Computed values

GeSiC$_{2}$ [P$\bar{6}$m2], v$_\text{C}^{×}$ defect (next to 3 Si), supercell size: 36 atoms, reference: pure elements by MACE-MPA-0 (machine-learned potential) (remark: doubtful: it includes the strain energy of another functional's geometry) → defect formation energy 2.3 eV
Ge$_{3}$Si$_{3}$N$_{8}$ [P$\bar{6}$], v$_\text{N}^{×}$ defect (next to 2 Ge and 1 Si), supercell size: 28 atoms, reference: pure elements by DFT (LDA) (remark: doubtful: it includes the strain energy of another functional's geometry) → defect formation energy 3.6 eV
Mo$_{5}$W$_{3}$N$_{8}$ [Pm], O$_\text{i}^{×}$ defect, supercell size: 32 atoms, reference: pure elements by DFT (r2SCAN) → defect formation energy 2.7 eV
TiHfO$_{4}$ [Pc], v$_\text{O}^{×}$ defect (next to 2 Hf and 2 Ti), supercell size: 24 atoms, reference: pure elements by DFT (PBEsol) (remark: doubtful) → defect formation energy 5.6 eV
ZrHfGe$_{2}$S$_{2}$ [P4mm], S$_\text{Ge}^{×}$ defect, supercell size: 24 atoms, reference: pure elements by TPSS (remark: doubtful: it includes the strain energy of another functional's geometry) → defect formation energy 0.3 eV
RuZrSr$_{2}$O$_{6}$ [I4/m], v$_\text{O}^{×}$ defect (4-fold site), supercell size: 30 atoms, reference: pure elements by vdW-DF (remark: doubtful: it includes the strain energy of another functional's geometry) → defect formation energy 4.6 eV
SnSrP [P4/nmm], v$_\text{Sr}^{×}$ defect, supercell size: 24 atoms, reference: pure elements by SCAN (remark: doubtful: it includes the strain energy of another functional's geometry) → defect formation energy 4.7 eV
HfSiSe [P4/nmm], neutral Se vacancy, 24-atom cell, from the pure elements by DFT (PBE) → defect formation energy 3.6 eV
Ge$_{7}$Si$_{5}$ [P3m1], v$_\text{Ge}^{×}$ defect (site 5 of 7), 48-atom supercell, Si-rich conditions by WC (remark: doubtful: it includes the strain energy of another functional's geometry) → defect formation energy 2.2 eV
purple plague (AuAl2) [Fm-3m], neutral Au vacancy, 24-atom cell, Au-rich by DFT (r2SCAN) → defect formation energy 3.4 eV
layered LiCoO2 [R-3m], neutral O vacancy, 28-atom cell, from the pure elements by vdW-DF-C09 (remark: doubtful: it includes the strain energy of another functional's geometry) → defect formation energy 3.9 eV
Pt$_{4}$S$_{3}$Se$_{5}$ [P3m1], v$_\text{Se}^{×}$ defect (site 2 of 5), supercell size: 36 atoms, reference: pure elements by PBE+D3(BJ) → defect formation energy 2.0 eV
Mo$_{4}$S$_{4}$Se$_{3}$Te [P3m1], v$_\text{Se}^{×}$ defect (site 1 of 3), supercell size: 36 atoms, reference: pure elements by MACE-MPA-0+D3(BJ) (machine-learned potential) → defect formation energy 2.7 eV
wurtzite AlN, H$_\text{i}^{×}$ defect, 36-atom supercell, Al-rich conditions by DFT (PBEsol) → defect formation energy 2.7 eV
ZrHfSe$_{2}$Te$_{2}$ [P3m1], Li$_\text{i}^{×}$ defect, supercell size: 24 atoms, reference: pure elements by PET-OMat-S (machine-learned potential) (remark: doubtful: it includes the strain energy of another functional's geometry) → defect formation energy -1.4 eV
InAl$_{3}$O$_{6}$ [R3], Al$_\text{i}^{×}$ defect, supercell size: 40 atoms, reference: pure elements by DFT (r2SCAN) (remark: doubtful) → defect formation energy 5.9 eV
AlY$_{2}$Si$_{2}$ [C2/m], v$_\text{Al}^{×}$ defect, supercell size: 35 atoms, reference: pure elements by DFT (r2SCAN) → defect formation energy 2.0 eV
Y$_{2}$O$_{3}$ [R$\bar{3}$c], H$_\text{i}^{×}$ defect, 30-atom supercell, O-rich conditions by DFT (PBE) → defect formation energy 2.4 eV
NbTaC$_{2}$ [P$\bar{6}$m2], v$_\text{Nb}^{×}$ defect, supercell size: 36 atoms, reference: pure elements by DFT (PBEsol) → defect formation energy 4.6 eV
NbHfN$_{2}$ [P3m1], v$_\text{N}^{×}$ defect, supercell size: 36 atoms, reference: pure elements by DFT (PBE) (remark: doubtful: it includes the strain energy of another functional's geometry) → defect formation energy 2.8 eV
GaIn$_{3}$P$_{4}$ [P1], In$_\text{Ga}^{×}$ defect, supercell size: 32 atoms, reference: pure elements by r2SCAN+D4 (remark: doubtful: it includes the strain energy of another functional's geometry) → defect formation energy 0.2 eV
TeSe [P2], v$_\text{Se}^{×}$ defect (next to 1 Se and 1 Te), 24-atom supercell, Se-rich conditions by DFT (LDA) (remark: doubtful) → defect formation energy 1.0 eV
Ga$_{3}$PAs$_{2}$ [Imm2], P$_\text{Ga}^{×}$ defect (next to 3 As and 1 P), supercell size: 30 atoms, reference: pure elements by DFT (PBEsol) → defect formation energy 2.5 eV
Ge$_{3}$SiO$_{8}$ [C2], v$_\text{Ge}^{×}$ defect (site 2 of 2), supercell size: 24 atoms, reference: pure elements by DFT (PBEsol) → defect formation energy 11.5 eV
GaAlN2 [P3m1], neutral N vacancy (next to 4 Al), under +1.6% of biaxial strain in the (0001) plane, 32-atom cell, from the pure elements by DFT (PBEsol) → defect formation energy 5.7 eV
Hg$_{2}$SSe [P3m1], S$_\text{i}^{×}$ defect, supercell size: 36 atoms, reference: pure elements by DFT (PBE) → defect formation energy 1.0 eV
Ti$_{2}$SiGe [Pmmm], v$_\text{Ti}^{×}$ defect (site 2 of 2), supercell size: 32 atoms, reference: pure elements by DFT (PBE) → defect formation energy 1.6 eV
Cd$_{2}$Li$_{4}$SiGeO$_{8}$ [Pm], v$_\text{Cd}^{×}$ defect (site 1 of 2), supercell size: 32 atoms, reference: pure elements by DFT (PBE) (remark: doubtful: it includes the strain energy of another functional's geometry) → defect formation energy 5.0 eV
HfZrO4 [P-4m2], neutral Zr vacancy, 24-atom cell, from the pure elements by SCAN (remark: doubtful: it includes the strain energy of another functional's geometry) → defect formation energy 16.8 eV
Mo$_{3}$WS$_{4}$Se$_{4}$ [P3m1], v$_\text{Mo}^{×}$ defect (next to 6 Se), supercell size: 36 atoms, reference: pure elements by DFT (LDA) (remark: doubtful: it includes the strain energy of another functional's geometry) → defect formation energy 5.5 eV
Ge2SiN4 [Cc], neutral N vacancy (site 2 of 4), 28-atom cell, from the pure elements by revPBE+D3 (remark: doubtful: it includes the strain energy of another functional's geometry) → defect formation energy 3.2 eV
NbTa$_{3}$C$_{4}$ [Pm$\bar{3}$m], v$_\text{C}^{×}$ defect (next to 6 Ta), supercell size: 32 atoms, reference: pure elements by DFT (PBE) (remark: doubtful) → defect formation energy 0.7 eV